With DFT-r2SCAN, we obtain for Sr₃P₁₄(100) (P2₁/c) a surface energy σ of 0.34 J/m².

Calculations on Ti₃GeN(131) (Cmcm) with DFT-r2SCAN yield a surface energy σ of 2.10 J/m².

Calculations on SrSb₄O₁₁(101̄1) (P6₃22) with DFT-r2SCAN (remark: may be polar) yield a surface energy σ of 1.37 J/m².

Calculations on TiIr₃Al₂(112̄0) (P3̄m1) with DFT-r2SCAN yield a surface energy σ of 1.70 J/m².